formula; space group; case; functional; remark; net spin moment of the cell [μB]; largest spin moment on one atom [μB]
Mg2Zn2S3Se; P3m1; Sb substituting for Se, under +1.6% of biaxial strain in the (0001) plane (on the ordered crystal's own axes), 1 in 4; GGA-PBEsol; doubtful: the moment doesn't fit the electron count, so bands are partly filled on this k-mesh; 0.556; 0.130
Al2PAs; P3m1; neutral P vacancy, 36-atom cell; GGA-PBEsol; doubtful; 0.250; 0.016
aluminum oxychloride (AlOCl); Pmmn, #59; F at the O position (F_O), 1 in 8; LDA; -; 1; 0.250
rock-salt strontium telluride; -; As at the Te position (As_Te), 1 in 16; LDA; doubtful; 0.236; 0.136